Formula, Space group, Theory, Remark, Result
V2P5O16, P2/c, r2SCAN, -, elongation of the Wulff polyhedron 1; flatness of the Wulff polyhedron 1.25; area fraction of the dominant facet family in the Wulff shape 37 %; weighted surface energy γ̄ (Wulff shape) 0.82 J/m2; formation energy E_f of 5 nm NPs -2.321 eV atom⁻¹; equilibrium crystal shape (ECS) sphericity Ψ 0.89
hexagonal Y₅Sb₃, No. 193, r2SCAN+rVV10, -, elongation of the Wulff polyhedron 1; flatness of the Wulff polyhedron 1.06; area fraction of the dominant facet family in the Wulff shape 39 %; weighted surface energy γ̄ (Wulff shape) 1.106 J/m2; formation energy E_f of 5 nm NPs -0.881 eV atom⁻¹; equilibrium crystal shape (ECS) sphericity Ψ 0.96
γ-magnesium orthogermanate, -, r2SCAN, with most of the surface rearranged, elongation of the Wulff polyhedron 1; flatness of the Wulff polyhedron 1; area fraction of the dominant facet family in the Wulff shape 42 %; weighted surface energy γ̄ (Wulff shape) 1.81 J/m2; formation energy E_f of 5 nm NPs -2.426 eV atom⁻¹; equilibrium crystal shape (ECS) sphericity Ψ 0.96
monoclinic BaEuN₂, No. 12, r2SCAN+rVV10, -, elongation of the Wulff polyhedron 1; flatness of the Wulff polyhedron 1.13; area fraction of the dominant facet family in the Wulff shape 44 %; weighted surface energy γ̄ (Wulff shape) 0.695 J/m2; formation energy E_f of 5 nm NPs -0.766 eV atom⁻¹; equilibrium crystal shape (ECS) sphericity Ψ 0.89
Gd5Sb3, P63/mcm, r2SCAN+rVV10, -, elongation of the Wulff polyhedron 1; flatness of the Wulff polyhedron 1.133; area fraction of the dominant facet family in the Wulff shape 29 %; weighted surface energy γ̄ (Wulff shape) 1.03 J/m2; formation energy E_f of 5 nm NPs -0.890 eV atom⁻¹; equilibrium crystal shape (ECS) sphericity Ψ 0.96
tetragonal ScZrBi, No. 139, r2SCAN+rVV10, -, elongation of the Wulff polyhedron 1; flatness of the Wulff polyhedron 1.39; area fraction of the dominant facet family in the Wulff shape 39 %; weighted surface energy γ̄ (Wulff shape) 1.196 J/m2; formation energy E_f of 5 nm NPs -0.360 eV atom⁻¹; equilibrium crystal shape (ECS) sphericity Ψ 0.91
tetragonal SmCu₂Sn₂, No. 129, r2SCAN, -, elongation of the Wulff polyhedron 1.02; flatness of the Wulff polyhedron 1; area fraction of the dominant facet family in the Wulff shape 27 %; weighted surface energy γ̄ (Wulff shape) 0.98 J/m2; formation energy E_f of 5 nm NPs -0.274 eV atom⁻¹; equilibrium crystal shape (ECS) sphericity Ψ 0.98
rhombohedral Zr₅C₃Sb₂, No. 166, r2SCAN, -, elongation of the Wulff polyhedron 1.02; flatness of the Wulff polyhedron 1; area fraction of the dominant facet family in the Wulff shape 27 %; weighted surface energy γ̄ (Wulff shape) 1.533 J/m2; formation energy E_f of 5 nm NPs -0.722 eV atom⁻¹; equilibrium crystal shape (ECS) sphericity Ψ 0.93
monoclinic Ti₁₆C₅N₃, No. 8, r2SCAN, -, elongation of the Wulff polyhedron 1.08; flatness of the Wulff polyhedron 1.01; weighted surface energy γ̄ (Wulff shape) 2.323 J/m2; formation energy E_f of 5 nm NPs -0.749 eV atom⁻¹; equilibrium crystal shape (ECS) sphericity Ψ 0.94
tetragonal Ag₂MgSiTe₄, No. 121, r2SCAN+rVV10, with most of the surface rearranged, elongation of the Wulff polyhedron 1; flatness of the Wulff polyhedron 1.238; weighted surface energy γ̄ (Wulff shape) 0.40 J/m2; formation energy E_f of 5 nm NPs -0.193 eV atom⁻¹; equilibrium crystal shape (ECS) sphericity Ψ 0.91
hexagonal Hf₃Te₄, No. 176, r2SCAN+rVV10, -, elongation of the Wulff polyhedron 1.16; flatness of the Wulff polyhedron 1; area fraction of the dominant facet family in the Wulff shape 53 %; weighted surface energy γ̄ (Wulff shape) 0.76 J/m2; formation energy E_f of 5 nm NPs -0.702 eV atom⁻¹; equilibrium crystal shape (ECS) sphericity Ψ 0.96
tetragonal Hf₃Al₂, No. 136, r2SCAN, -, elongation of the Wulff polyhedron 1; flatness of the Wulff polyhedron 1.02; area fraction of the dominant facet family in the Wulff shape 26 %; weighted surface energy γ̄ (Wulff shape) 1.99 J/m2; formation energy E_f of 5 nm NPs -0.081 eV atom⁻¹; equilibrium crystal shape (ECS) sphericity Ψ 0.98
orthorhombic dicalcium ruthenate, No. 61, r2SCAN+rVV10, -, elongation of the Wulff polyhedron 1.02; flatness of the Wulff polyhedron 1.1; area fraction of the dominant facet family in the Wulff shape 35 %; weighted surface energy γ̄ (Wulff shape) 1.303 J/m2; formation energy E_f of 5 nm NPs -2.294 eV atom⁻¹
wurtzite mercury sulfide, -, r2SCAN+rVV10, -, elongation of the Wulff polyhedron 1.61; flatness of the Wulff polyhedron 1; weighted surface energy γ̄ (Wulff shape) 0.333 J/m2; formation energy E_f of 5 nm NPs -0.128 eV atom⁻¹; equilibrium crystal shape (ECS) sphericity Ψ 0.92
calcium ferrite-type strontium indate, -, r2SCAN, -, elongation of the Wulff polyhedron 1.06; flatness of the Wulff polyhedron 1.05; area fraction of the dominant facet family in the Wulff shape 37 %; weighted surface energy γ̄ (Wulff shape) 1.28 J/m2; formation energy E_f of 5 nm NPs -2.107 eV atom⁻¹; equilibrium crystal shape (ECS) sphericity Ψ 0.946
orthorhombic Ir₃Zn₅, No. 65, r2SCAN, -, elongation of the Wulff polyhedron 1.01; flatness of the Wulff polyhedron 1.11; area fraction of the dominant facet family in the Wulff shape 64 %; weighted surface energy γ̄ (Wulff shape) 1.59 J/m2; formation energy E_f of 5 nm NPs -0.057 eV atom⁻¹; equilibrium crystal shape (ECS) sphericity Ψ 0.93